DFT results

PBEsol run on CdRuNi2C (P4/mmm) finished: lowest optical-branch frequency at the BZ center (negative for an imaginary mode) = 102.2 cm^-1
PET-OMAD-S (machine-learned potential) run on ordered ZnS0.4Se0.2Te0.4 (Cm) (remark: without LO-TO splitting) finished: maximum zone-center phonon frequency (no LO-TO splitting) = 312 cm^-1
r²SCAN run on ordered BaCoSi0.25Ge0.75 (I4mm), under biaxial strain of +0.5% in the (001) plane finished: D(E) averaged from about 0.4 eV below to about 0.4 eV above EF = 0.700 states/eV per atom, total energy per atom referenced to zero strain = 0.413 meV/atom, average in-plane stress (tensile positive) = 0.459 GPa
AM05 run on TaP (P-62m) finished: ΔEf = -0.4 eV atom⁻¹